DFT results

Within r2SCAN+rVV10, Mg$_3$TeO$_6$ (magnesium orthotellurate) (space group R$\bar{3}$) is found to have an E$_f$ of -2.42 eV/atom. SnKO$_2$ (space group P$\bar{1}$) was studied in r2SCAN+rVV10, where its E$_f$ equals -1.77 eV/atom. Within r²SCAN, La$_4$N (space group Pm$\bar{3}$m) is found to have an E$_f$ of -0.54 eV/atom. RuB (ruthenium monoboride) (space group P$\bar{6}$m2) was studied in PBEsol, where its E$_f$ equals -0.36 eV/atom. Within r2SCAN+U+rVV10, VTi$_2$O$_4$ (space group Fdd2) is found to have an E$_f$ of -2.85 eV/atom. Sr$_3$Li$_4$Si$_2$N$_6$ (space group C2/m) was studied in r2SCAN+rVV10, where its E$_f$ equals -1.12 eV/atom. Within r²SCAN, CoLaGeN (space group P4/nmm) is found to have an E$_f$ of -0.52 eV/atom. BaCu2GeS4 (space group I-42m) was studied in r²SCAN, where its E$_f$ equals -0.91 eV/atom. Within r²SCAN, K$_3$SiS$_3$ (space group C2/m) is found to have an E$_f$ of -1.34 eV/atom. Hg$_7$Cu$_{16}$SrGe$_8$S$_{32}$ (space group Cm) was studied in r2SCANh, where its E$_f$ equals -0.47 eV/atom. ZnBa$_{15}$O$_4$F$_{24}$ (space group Cm) was studied in r²SCAN, where its E$_f$ equals -3.79 eV/atom. In experiments on Y2Ti2O7 (Fd-3m), the formation enthalpy is -3874 kJ/mol (298 K). pyrochlore Y2Ti2O7 (space group Fd-3m) was studied in r²SCAN, where its E$_f$ equals -3.66 eV/atom. Within r²SCAN, VBiCaO$_5$ (space group Pbca) is found to have an E$_f$ of -2.52 eV/atom. Within r²SCAN, cubic strontium magnesium tungstate is found to have an E$_f$ of -3.01 eV/atom. Within HSE06, AlZn$_2$LiSe$_4$ (space group I$\bar{4}$2m) is found to have an E$_f$ of -1.05 eV/atom. Ga$_2$Si$_2$O$_7$ (space group C2/c) was studied in r2SCAN+rVV10, where its E$_f$ equals -2.62 eV/atom.